Simulation summary

r²SCAN0 predicts that Ag<sub>2</sub>MgF<sub>4</sub> (I4/mmm, no. 139) has an electronic band gap at the r2SCAN0 level of 4.51 eV.